Computed values

Calculations on a freestanding sheet of BiSbSeSTe with DFT (PBEsol) yield a valence band maximum below the vacuum level of 5.8 eV.
Calculations on a 2H-silicon carbide(11-20) slab (9.3 Å film, hydrogen-capped) with DFT (PBE) yield a valence band maximum below the vacuum level of 5.1 eV.
With DFT (PBE), we obtain for a (001) film of SrH2 (about 14 Å thick, with Cl for the outermost H) a valence band maximum below the vacuum level of 5.6 eV.
Calculations on the (11-20) surface of InBP2 [R3m] (5.4 Å film) with PBEsol+D3(BJ) yield a valence band maximum below the vacuum level of 4.2 eV.
With PBE0@PBE, we obtain for a (0001)-oriented surface of aluminum sulfide (Al2S3) [R-3c] (5.4 Å film) a valence band maximum below the vacuum level of 7.0 eV.
Calculations on a (100)-oriented surface of indium oxide (In2O3) [C2/m] (12.9 Å film) with DFT-LDA yield a valence band maximum below the vacuum level of 6.7 eV. When In2O3 (Ia-3) is measured, the ionisation energy is 8.15 eV.
With DFT (PBEsol), we obtain for a Hf2CoAuSn2(11-20) slab [R3m] (4.4 Å film) a valence band maximum below the vacuum level of 4.2 eV.
Calculations on a SnSi3(11-20) slab [P3m1] (4.0 Å film, hydrogen-capped) with DFT-LDA yield a valence band maximum below the vacuum level of 5.6 eV.
With LAK, we obtain for a ZB indium phosphide(110) slab (10.5 Å film) a valence band maximum below the vacuum level of 5.6 eV. In experiments on it, the ionisation energy is 5.69 eV ((110) face, photothreshold).
Calculations on a CuPt-ordered InGaAs2(11-20) slab (4.2 Å film) with HSE06 hybrid DFT yield a valence band maximum below the vacuum level of 5.6 eV.
With DFT (PBE), we obtain for a CsAuBr3 perovskite(100) slab [I4/mmm] (15.9 Å film) a valence band maximum below the vacuum level of 6.2 eV.
With DFT (PBE), we obtain for a (11-20)-oriented surface of scandium aluminate (ScAlO3) [R3c] (5.0 Å film) a valence band maximum below the vacuum level of 6.4 eV.
Calculations on a Sn2Si3C4Ge(11-20) slab [R3m] (3.4 Å film) with DFT (PBEsol) yield a valence band maximum below the vacuum level of 4.8 eV.
With DFT (PBEsol), we obtain for the (010) surface of MgZn3S3Se [Cm] (5.8 Å film) a valence band maximum below the vacuum level of 6.1 eV.
With HSE06 hybrid DFT, we obtain for the (11-20) surface of MgScAlO4 [R3m] (8.2 Å film) a valence band maximum below the vacuum level of 6.6 eV.
Calculations on the (11-20) surface of InGaN2 [P3m1] (5.0 Å film) with HSE06@PBE yield a valence band maximum below the vacuum level of 6.1 eV.